DFT results

4H-carborundum, interstitial Sb diffusion, path: the lowest for long-range travel within one plane, charge +3; HSE (remark: a rival form or path lies close; not checked against measurements); lowest principal value of the migration dipole tensor, P_saddle − ⟨P_ground⟩ with the ground state averaged over its orientations (positive when it dilates the lattice) -3.5 eV; middle eigenvalue of ΔP = P_saddle − ⟨P_ground state⟩, with ⟨ ⟩ the average over orientations (positive for lattice expansion) -3.1 eV; largest eigenvalue of ΔPij = Pij(saddle) − ⟨Pij(ground state)⟩ averaged over orientations (positive for lattice expansion) 14.5 eV
C (Fd-3m), Pd migration by the interstitial mechanism, path: the lowest for long-range travel, charge 0; GGA-PBEsol (remark: the same calculation in r2SCAN missed its lab check); lowest principal value of the migration dipole tensor, P_saddle − ⟨P_ground⟩ with the ground state averaged over its orientations (positive when it dilates the lattice) -34.3 eV; middle eigenvalue of ΔP = P_saddle − ⟨P_ground state⟩, with ⟨ ⟩ the average over orientations (positive for lattice expansion) -3.8 eV; largest eigenvalue of ΔPij = Pij(saddle) − ⟨Pij(ground state)⟩ averaged over orientations (positive for lattice expansion) 39.6 eV
diamond-cubic Ge (Fd-3m), Cl migration by the interstitial mechanism, path: the lowest for long-range travel, charge +1; r²SCAN (remark: a rival form or path lies close; this method missed its lab check); lowest principal value of the migration dipole tensor, P_saddle − ⟨P_ground⟩ with the ground state averaged over its orientations (positive when it dilates the lattice) -2.4 eV; middle eigenvalue of ΔP = P_saddle − ⟨P_ground state⟩, with ⟨ ⟩ the average over orientations (positive for lattice expansion) -1.9 eV; largest eigenvalue of ΔPij = Pij(saddle) − ⟨Pij(ground state)⟩ averaged over orientations (positive for lattice expansion) 9.1 eV
beta-gallium sesquioxide (C2/m), Zn–vacancy pair moving on the Ga sublattice, path: the lowest for long-range travel along one line, charge -4; HSE (remark: the pair may not be bound; a rival form or path lies close; not checked against measurements); lowest principal value of the migration dipole tensor, P_saddle − ⟨P_ground⟩ with the ground state averaged over its orientations (positive when it dilates the lattice) -6.8 eV; middle eigenvalue of ΔP = P_saddle − ⟨P_ground state⟩, with ⟨ ⟩ the average over orientations (positive for lattice expansion) 1.2 eV; largest eigenvalue of ΔPij = Pij(saddle) − ⟨Pij(ground state)⟩ averaged over orientations (positive for lattice expansion) 15.6 eV
ferroelectric orthorhombic hafnium(IV) oxide, interstitial Ti diffusion, path: the lowest for long-range travel along one line, charge +4; GGA-PBEsol (remark: not checked against measurements); lowest principal value of the migration dipole tensor, P_saddle − ⟨P_ground⟩ with the ground state averaged over its orientations (positive when it dilates the lattice) -16.0 eV; middle eigenvalue of ΔP = P_saddle − ⟨P_ground state⟩, with ⟨ ⟩ the average over orientations (positive for lattice expansion) -5.3 eV; largest eigenvalue of ΔPij = Pij(saddle) − ⟨Pij(ground state)⟩ averaged over orientations (positive for lattice expansion) 11.2 eV
c-boron nitride, interstitial F diffusion, path: the lowest for long-range travel, charge +1; HSE (remark: depends on the cell's size; not checked against measurements); lowest principal value of the migration dipole tensor, P_saddle − ⟨P_ground⟩ with the ground state averaged over its orientations (positive when it dilates the lattice) -14.7 eV; middle eigenvalue of ΔP = P_saddle − ⟨P_ground state⟩, with ⟨ ⟩ the average over orientations (positive for lattice expansion) 12.8 eV; largest eigenvalue of ΔPij = Pij(saddle) − ⟨Pij(ground state)⟩ averaged over orientations (positive for lattice expansion) 21.3 eV
hexagonal lanthanum sesquioxide, interstitial Zn diffusion, path: the lowest for long-range travel within one plane, charge 0; HSE (remark: not checked against measurements); lowest principal value of the migration dipole tensor, P_saddle − ⟨P_ground⟩ with the ground state averaged over its orientations (positive when it dilates the lattice) 2.1 eV; middle eigenvalue of ΔP = P_saddle − ⟨P_ground state⟩, with ⟨ ⟩ the average over orientations (positive for lattice expansion) 12.3 eV; largest eigenvalue of ΔPij = Pij(saddle) − ⟨Pij(ground state)⟩ averaged over orientations (positive for lattice expansion) 22.5 eV